Calculated properties

Calculations on a surface Ru atom (bonded to H, 6 Al and 4 Ru, and to C and Zn of the adsorbate; 0.2 Å above the adsorbate-free surface's top heavy atom; one of 2 alike) beside intact adsorbed ZnEt2 on clean RuAl(110) slab (adsorbed at a surface density of 1.00 × 10¹⁴ per cm²) with r2SCAN ΔSCF on r2SCAN+rVV10 geometries (remark: its lab check passed, but had no case like this; its calibration, in a metal, may not carry over; at best metastable, as a reacted form is lower) yield a binding energy of the Ru 3d5/2 photoemission line (zero at the Fermi level, calibrated using one measured line) of 278.96 eV.
With transition-state theory on optB88-vdW//r2SCAN+rVV10, we obtain for the reaction [C4H9O3P]H* + HfCp(NMe2)3 → [C4H9O3P]Hf(C5H5)(NMe2)2* + HNMe2 (HfCp(NMe2)3 = (cyclopentadienyl)tris(dimethylamido)hafnium) at a full inhibitor layer of butylphosphonic acid (bound by BuPO3H2 → PC4H10O3* + ½ H2; 5.4 per nm²), less one molecule per cell, on bare Cu(111) (1.48 nm² cell, gas at 10 Pa) (remark: not checked against measurements; from a constrained structure, not a true saddle; the reference layer relaxed to a lower form; with estimated vibrations) an Arrhenius E_a of the reaction from the adsorbed state at 250 °C of 1.72 eV, a common logarithm of the forward reaction rate coefficient (per second, from the adsorbed state) at 250 °C of -3.8, a log10(k_rev/s⁻¹) at 250 °C of 11.0 and a decadic logarithm of the reaction probability per incident molecule at 250 °C of -16.8.
With r2SCAN on HSE06 geometries, we obtain for a Ga-on-N antisite in wurtzite GaN (charge +2, spin 1, about C3v symmetry, nucleus: Ga with 3 N at 1.90 to 1.92 Å and 1 Ga at 2.37 Å, 2.37 Å from the atom with the most spin, mean of 3 alike) a C_Q(⁶⁹Ga) of 39.4 MHz and a spin density integrated over the atom's Voronoi cell of 0.166 electrons.
Calculations on interstitial C in diamond-cubic Ge (Fd-3m) (net spin 0 μB at charge 0 and 1 μB at charge -1) with HISS (remark: the spin is unsure; a lower electronic state was found; the carrier changes its orbital on the way; one vibration describes it poorly; from an extrapolated curve; such barriers missed their lab check, and real ones can be far lower) yield a height of the crossing point above the initial-state minimum in the configuration coordinate diagram, electron capture at q = 0 of 0.32 eV and a classical thermal barrier for hole capture from the 1D configuration-coordinate model, starting charge state -1 of 0.20 eV.
With transition-state theory on r2SCAN+rVV10, we obtain for the reaction Ge2H6(g) → Ge2H5* + H* (dissociative adsorption) at two neighbouring atoms of a step's edge (bare Si and bare Si) on otherwise H-passivated Si(001)-2×1 surface with non-rebonded SB steps (4.73 nm² supercell) (remark: this method missed its lab check on barriers; a barrierless path may exist; a spin crossing wasn't calculated) a log10 k (s⁻¹) for barrier crossing from the adsorbed state, 800 °C of 12.2.
With r2SCAN+rVV10, we obtain for a slab model of the monoclinic Hf₀.₅Zr₀.₅O₂ (010) surface (P21/c, free-standing, 6 cation layers) (Hf/Zr/Hf/Zr plane sequence, 1 O replaced per side per 27 Å² cell, with 2 F for every O removed) (remark: not checked against measurements) an average metal–fluorine bond distance for F bonded to 2 cations on the side with the lower vacuum level of 2.13 angstrom, an average Bader charge of F bonded to 2 cations at the surface with the lower vacuum level of -0.75 e, an average metal–oxygen bond distance for O bonded to 2 cations on the side with the lower vacuum level of 1.97 angstrom, an average Bader charge of O bonded to 2 cations at the surface with the lower vacuum level of -1.20 e, an average metal–oxygen bond distance for O bonded to 3 cations on the side with the lower vacuum level of 2.11 angstrom and an average Bader charge of O bonded to 3 cations at the surface with the lower vacuum level of -1.31 e.
Calculations on ZrO₂ with the monoclinic P21/c structure, Gd acceptors on 12.5% of the cation sublattice, O-site vacancies (3.12%) providing charge compensation (zero pressure, one Zr₂₈Gd₄O₆₂ SQS) with DFT (r2SCAN) (remark: not checked against measurements) yield a shortest cell edge in the pseudocubic setting of 5.203 angstrom, a length of the middle pseudocubic axis of 5.253 angstrom and a longest pseudocubic lattice parameter of 5.361 angstrom.
With r2SCAN + a Boltzmann size-effect model, we obtain for Heusler Au₂ScAl (single-crystalline, (110) top surface, I ∥ [11̄0], specularity parameter p = 0 at all surfaces) (remark: not checked against measurements; its bulk resistivity comes from a calculation that missed its lab check; the phonons aren't converged; the lattice has imaginary phonons at 295 K in one or more functionals) a thin-film resistivity at 295 K and 5 nm thickness of 56.4 uOhm cm, a thin-film resistivity at 295 K and 10 nm thickness of 49.0 uOhm cm and a thin-film resistivity at 295 K and 20 nm thickness of 45.5 uOhm cm.